(2×2)-O_fcc/Ir(111) at θ_O = 0.25, surface Ir atom (bonded to O and 9 Ir, and to O of the adsorbate; 1.2 Å below the adsorbate-free surface's top heavy atom; one of 3 alike) beside reacted N2O (split into N2 (on Ir) and O (on Ir)), areal coverage of 0.98 per square nanometer | r2SCAN ΔSCF on r2SCAN+rVV10 geometries (remark: other products may be lower) | Ir 4f7/2 core-level binding energy (CLBE, Fermi-level reference, aligned to one measured peak): 61.08 eV | Ir 4f7/2 chemical shift referenced to the substrate's own Ir 4f7/2 line: 0.27 eV | initial-state Ir 4f7/2 chemical shift referenced to the substrate signal: 0.20 eV | Ir 4f7/2 final-state shift vs. the substrate line: 0.07 eV